We ran r2SCAN on SrCO3 (strontium carbonate) (R3m) and found that its formation enthalpy is -2.45 eV per atom. Measurements on SrCO3 (Pnma) find a formation enthalpy of -1220.1 kJ/mol (298 K).